Simulation summary

- non-crystalline In–Ga–Zn oxide with [In]:[Ga]:[Zn] = 4:1:1, O atom (bonded to 2 In and 1 Ga at 1.83 to 2.21 Å), defect-free, quenched sample 1: r2SCAN (remark: such values missed their lab check; a learned potential made the glass) ¹⁷O NMR quadrupolar coupling parameter C_Q 4.92 MHz, ηQ 0.41
- InGaZnO4 in a low-density amorphous state at 5.53 g/cm³, O atom (bonded to 2 In and 1 Ga at 1.81 to 2.11 Å), defect-free, quenched sample 3: LAK on r²SCAN geometries (remark: such values missed their lab check; a learned potential made the glass) ¹⁷O NMR quadrupolar coupling parameter C_Q 3.28 MHz
- amorphous In-Ga-Zn oxide (In:Ga:Zn = 1:2:1), O atom (neighbours Zn at 1.90 Å (which has 4 O), Ga at 1.98 Å (5 O), In at 2.16 Å (5 O), In at 2.26 Å (5 O); 2.76 Å from the defect) at an O vacancy holding one H (charge -1; as H on metal; the missing O was bonded to 2 In and 1 Ga; nearest metals Ga at 1.6 Å, In at 1.9 Å, In at 2.3 Å, In at 3.2 Å and Zn at 3.3 Å): r2SCAN (remark: such values missed their lab check; a learned potential made the glass; metals trap two of the electrons, and in HSE06 such forms are almost never as stable as charge +1) ¹⁷O NMR quadrupolar coupling parameter C_Q -2.06 MHz, ηQ 0.47
- non-crystalline In–Ga–Zn oxide with [In]:[Ga]:[Zn] = 3:1:2, O atom (bonded to 2 In and 2 Zn at 2.00 to 2.26 Å), defect-free, quenched sample 4: r²SCAN with semicore states (remark: such values missed their lab check; a learned potential made the glass) ¹⁷O NMR quadrupolar coupling parameter C_Q 2.48 MHz
- non-crystalline In–Ga–Zn oxide with [In]:[Ga]:[Zn] = 10:1:1, O atom (bonded to 3 In; 3.45 Å from the defect) at interstitial H (charge -1; as H on metal; nearest metals In at 1.8 Å, In at 1.9 Å, Ga at 3.1 Å, Ga at 3.3 Å and In at 3.3 Å): LAK on r²SCAN geometries (remark: such values missed their lab check; a learned potential made the glass; usually not the lowest form at this charge; includes a lasting rearrangement of the glass) ¹⁷O NMR quadrupolar coupling parameter C_Q 2.40 MHz
- non-crystalline In–Ga–Zn oxide with [In]:[Ga]:[Zn] = 3:2:1, O atom (bonded to 1 In, 2 Ga and 1 Zn at 1.91 to 2.12 Å), defect-free, quenched sample 1: r²SCAN with semicore states (remark: such values missed their lab check; a learned potential made the glass) ¹⁷O NMR quadrupolar coupling parameter C_Q 2.53 MHz
- amorphous In-Ga-Zn oxide (In:Ga:Zn = 2:2:1), O atom (bonded to 1 Ga and 2 Zn; 3.85 Å from the defect) at interstitial H (charge +1; as a hydroxyl; nearest metals Zn at 2.3 Å, Zn at 2.5 Å, In at 2.7 Å, Ga at 2.9 Å and Ga at 3.0 Å): r2SCAN (remark: such values missed their lab check; a learned potential made the glass; includes a lasting rearrangement of the glass) ¹⁷O NMR quadrupolar coupling parameter C_Q 2.69 MHz, ηQ 0.73
- non-crystalline In–Ga–Zn oxide with [In]:[Ga]:[Zn] = 2:1:2, O atom (bonded to 1 In, 1 Ga and 1 Zn at 1.84 to 2.19 Å), defect-free, quenched sample 1: r2SCAN (remark: such values missed their lab check; a learned potential made the glass) ¹⁷O NMR quadrupolar coupling parameter C_Q -4.02 MHz, ηQ 0.60
- amorphous In-Ga-Zn oxide (In:Ga:Zn = 1:1:2), O atom (bonded to 2 Ga and 1 Zn; 2.77 Å from the defect) at an O vacancy (charge 0; the missing O was bonded to 1 Ga and 2 Zn; nearest metals Ga at 1.5 Å, Zn at 1.6 Å, Zn at 2.0 Å, Zn at 3.5 Å and Zn at 3.6 Å): LAK on r²SCAN geometries (remark: such values missed their lab check; a learned potential made the glass) ¹⁷O NMR quadrupolar coupling parameter C_Q 5.66 MHz
- non-crystalline In–Ga–Zn oxide with [In]:[Ga]:[Zn] = 1:3:6, O atom (bonded to 2 Ga and 1 Zn; 3.42 Å from the defect) at interstitial H (charge -1; as H on metal; nearest metals Ga at 1.6 Å, Zn at 1.9 Å, Ga at 2.5 Å, Zn at 3.2 Å and Zn at 3.5 Å): LAK on r²SCAN geometries (remark: such values missed their lab check; a learned potential made the glass; usually not the lowest form at this charge) ¹⁷O NMR quadrupolar coupling parameter C_Q 4.83 MHz
- amorphous Ga-Zn oxide (Ga:Zn = 1:2), O atom (bonded to 1 Ga and 2 Zn; 2.70 Å from the defect) at interstitial H (charge -1; as a hydroxyl; nearest metals Zn at 2.4 Å, Ga at 2.5 Å, Zn at 2.5 Å, Zn at 2.5 Å and Ga at 3.0 Å): LAK on r²SCAN geometries (remark: such values missed their lab check; a learned potential made the glass; metals trap two of the electrons, and in HSE06 such forms are almost never as stable as charge +1) ¹⁷O NMR quadrupolar coupling parameter C_Q 5.13 MHz
- amorphous In-Ga-Zn oxide (In:Ga:Zn = 2:1:3), O atom (bonded to 2 In and 2 Zn; 2.76 Å from the defect) at interstitial H (charge +1; as a hydroxyl; nearest metals Zn at 2.3 Å, Zn at 2.4 Å, Ga at 2.5 Å, In at 2.9 Å and In at 2.9 Å): r2SCAN (remark: such values missed their lab check; a learned potential made the glass) ¹⁷O NMR quadrupolar coupling parameter C_Q -3.05 MHz, ηQ 0.58